First-principles data

Formula; Symmetry; Case; Functional; Remark; Result
amorphous InGaZnO_x (In/Ga/Zn molar ratio 2/2/1); -; In atom (bonded to 6 O at 2.07 to 2.62 Å), defect-free quenched configuration #4; HSE06 on r2SCAN geometries; "such values missed their lab check, which had only other elements; a learned potential made the glass"; quadrupole coupling constant C_Q of ¹¹⁵In 215 MHz
bare Ru(0001) surface; -; "surface Ru atom (bonded to 9 Ru, and to 2 C and Ru of the adsorbate; level with the adsorbate-free surface's top heavy atom) beside reacted tricarbonyl(1,3-cyclohexadiene)ruthenium (split into C8H8O2Ru (on Ru) and CO (on Ru)), coverage 0.99 × 10¹⁴ cm⁻²"; r2SCAN+rVV10; other products may be lower; "Ru-Ru bond length (min) 2.58 angstrom; maximum bond distance r_max(Ru–Ru) 2.82 angstrom; shortest Ru–C_ads bond distance 2.18 angstrom; maximum Ru–C bond distance to the adsorbate 2.33 angstrom; d(Ru_surf–Ru_ads) 2.55 angstrom"
non-crystalline Al2O3 with 7.2 F atoms per square nanometre; -; reaction Al(CH3)2* + F* → Al vacancy + AlF(CH3)2(g) at a top Al atom (originally bonded to 2 O and 2 F), periodic surface cell, 1.11 nm² in area; rev-vdW-DF2//r2SCAN+rVV10; "not checked against measurements; a state may be metastable; one patch of a glass that a learned potential made; the surface is metastable, as it has a lower form"; E_des(etch product) 2.32 eV
Ti; P6_3/mmc; Nb solute atom at an Ti lattice site near the I2 SF on (0001); r²SCAN; this method missed its lab check; change in fault energy per 1% of sites, estimated for a dilute random solid solution -13.5 mJ/m²
gas-phase dissociative electron attachment e⁻ + Si(OH)3(OEt) → Si(OH)3 + OEt⁻; -; -; ωB97M-V//ωB97X-D3(BJ); not checked against measurements; thermochemical threshold E_th(0 K) 3.76 eV
Lu4C7; P2_1/c; r²SCAN geometry, a < c < b setting; r2SCAN with spin–orbit coupling; "its Fermi surface is small, so slight doping could change this greatly; it has a gap, or nearly one, in some functional, so may be no metal"; ⟨v_F⟩ 4.29 ×10⁵ m/s
hydroxylated monoclinic HfO2(-111) with terminal and bridging OH densities of 2.3 and 2.3 nm⁻² respectively; -; "band of the antisymmetric Hf-O stretch of O bonded to three Hf (mixed with the antisymmetric Hf-O stretch of O bonded to two Hf; one mode per cell) at the reacting site after the step O-H* + O-HfCl3* → (O)2HfCl2* + HCl (earlier: HfCl4 binds at O-H and loses Cl as HCl), computational cell 1.3 nm² in area"; GGA-PBEsol; "not checked against measurements; the product may have lower forms; less sure, as it couples to atoms that were held"; absolute IR intensity A per cell (E-field perpendicular to the surface) 11 km/mol
gas-phase dissociative electron attachment e⁻ + Ge(NHMe)4 → Ge(NHMe)3⁻ + NHMe; -; -; r2SCAN-D4//ωB97X-D3(BJ); not checked against measurements; thermochemical threshold E_th(0 K) 1.55 eV
gaseous WMe3; -; name: trimethyltungsten; ωB97M-V//ωB97X-D3(BJ); "not checked against measurements; spin-contaminated"; "electron affinity (vertical) 0.19 eV; EA (adiabatic) 0.24 eV; vertical electron detachment energy of the anion 0.23 eV"
O-deficient, Ca-doped monoclinic Hf0.5Zr0.5O2 (P21/c), 6.25% of cation sites holding Ca and 3.12% of O sites empty for charge neutrality; -; coherent with the (111) plane of the polar phase at +2% biaxial strain, in its own most stable orientation, one SQS supercell (Hf15Zr15Ca2O62); GGA-PBEsol; not checked against measurements; "mean static dielectric constant at fixed strain 20.0; out-of-plane static permittivity at fixed strain, long axis about 55° and twofold axis about 55° from the film normal, with the normal inside the obtuse monoclinic angle 20.8; ⟨ε_∞⟩ 5.13; smallest principal static relative permittivity, strain-clamped 17.0; intermediate principal value of the clamped static dielectric tensor 21.2; largest principal static dielectric constant at fixed strain 21.9"
quartz-type GeO2; -; F on the O site, charge state +1; r²SCAN; such values missed their lab check; "Ge 2p binding energy shift from the defect-free crystal in the initial-state approximation, for one atom 1.9 Å from the defect centre (lower value of 2 site types at this distance) 1.54 eV; initial-state chemical shift of the germanium 2p binding energy, referenced to the perfect lattice, for the atom with the higher value of 2 distinct kinds lying 1.9 Å from the centre of the defect 1.60 eV; initial-state O 1s core-level binding energy shift relative to the pristine crystal for an atom 2.7 Å from the defect center 1.08 eV; initial-state ΔE_B(O 1s) w.r.t. perfect crystal (avg. of 3 atoms at r = 2.8 Å from defect center, lower-valued of 2 site types at this r) 1.07 eV; initial-state chemical shift of the oxygen 1s binding energy, referenced to the perfect lattice, for the atom with the higher value of 2 distinct kinds lying 2.8 Å from the centre of the defect 1.15 eV; initial-state O 1s core-level binding energy shift relative to the pristine crystal for an atom 2.9 Å from the defect center 0.99 eV"
the reaction Al(Me-amd)(C2H5)2* → Al(C2H5)2* + Me-amd* on Al/Ir-terminated IrAl(110); -; Me-amd: N,N'-dimethylacetamidinate; optB88-vdW//rev-vdW-DF2; the same calculation in rev-vdW-DF2 missed its lab check; "intrinsic activation energy of the surface step, from the adsorbed reactant 0.21 eV; transition-state level on the energy profile, with the gas-phase reactant as zero -1.95 eV"